Computed values

## CaIn6Sn2 (P-3m1)
r2SCAN results
remark: metallic, and in good metals electrons carry most of the heat
bulk modulus divided by modulus of rigidity: 5.30
longitudinal wave speed cL: 2.84 km/s
transverse wave speed cT: 1.10 km/s
mean acoustic wave velocity: 1.25 km/s
Debye temperature θD: 124 K
κ_min: 0.31 W/mK

## monoclinic ordered Mg0.5Zn0.5Zr (No. 8)
r2SCAN results
Zr 4d projected DOS at the Fermi level (states/eV per Zr atom): 1.15
Zn 3d projected DOS at the Fermi level (states/eV per Zn atom): 0.012